Formula, Space group, Theory, Result
ordered In0.875Ga0.125P, "F-43m, #216", r2SCAN + SOC, SO split-off energy 0.095 eV; hole-band spin splitting 0.00 meV; conduction-electron spin splitting 0.00 meV
ordered AgI0.5Br0.5, "I-42d, #122", r2SCAN + SOC, SO split-off energy 0.39 eV; hole-band spin splitting 10 meV; spin-splitting parameter α of the valence band 0.09 eV Å; conduction-electron spin splitting 0.00 meV
ordered Mg0.5Zn0.5Se, "P3m1, #156", r2SCAN + SOC, SO split-off energy 0.38 eV; hole-band spin splitting 0.00 meV; conduction-electron spin splitting 0.00 meV; conduction-band spin-splitting coefficient α 0.10 eV Å
BaAl2Te4, "I4/m, #87", r2SCAN + SOC, SO split-off energy 0.85 eV; hole-band spin splitting 0.00 meV; spin-splitting parameter α of the valence band 0.00 eV Å; conduction-electron spin splitting 0.00 meV; conduction-band spin-splitting coefficient α 0.00 eV Å
Rb2GeBr5Cl, I4mm, r2SCAN + SOC, SO split-off energy 0.30 eV; hole-band spin splitting 0.00 meV; conduction-electron spin splitting 0.00 meV; conduction-band spin-splitting coefficient α 0.08 eV Å
Na3La2ScSe6, "C2/m, #12", r2SCAN + SOC, SO split-off energy 0.39 eV; hole-band spin splitting 0.00 meV; spin-splitting parameter α of the valence band 0.00 eV Å; conduction-electron spin splitting 0.00 meV; conduction-band spin-splitting coefficient α 0.00 eV Å
KLi2AcSb2, "P-3m1, #164", r2SCAN + SOC, SO split-off energy 0.63 eV; hole-band spin splitting 0.00 meV; spin-splitting parameter α of the valence band 0.00 eV Å; conduction-electron spin splitting 0.00 meV; conduction-band spin-splitting coefficient α 0.00 eV Å
MgCdSe2, Cm, r2SCAN + SOC, SO split-off energy 0.36 eV; hole-band spin splitting 0.00 meV; spin-splitting parameter α of the valence band 0.15 eV Å; conduction-electron spin splitting 0.00 meV
HfTi2Pt4Sb4, "I-42m, #121", r2SCAN + SOC, SO split-off energy 0.48 eV; hole-band spin splitting 12 meV; spin-splitting parameter α of the valence band 0.22 eV Å; conduction-electron spin splitting 0.00 meV; conduction-band spin-splitting coefficient α 0.05 eV Å
FrYTe2, "R-3m, #166", r2SCAN + SOC, SO split-off energy 0.90 eV; hole-band spin splitting 0.00 meV; spin-splitting parameter α of the valence band 0.00 eV Å; conduction-electron spin splitting 0.00 meV; conduction-band spin-splitting coefficient α 0.00 eV Å
C22H32NiO4P2S4, P-1, r2SCAN + SOC, SO split-off energy 0.17 eV; hole-band spin splitting 0.00 meV; spin-splitting parameter α of the valence band 0.00 eV Å; conduction-electron spin splitting 0.00 meV; conduction-band spin-splitting coefficient α 0.00 eV Å
AlIrF6, "R-3, #148", r2SCAN + SOC, SO split-off energy 0.76 eV; hole-band spin splitting 0.00 meV; spin-splitting parameter α of the valence band 0.00 eV Å; conduction-electron spin splitting 0.00 meV; conduction-band spin-splitting coefficient α 0.00 eV Å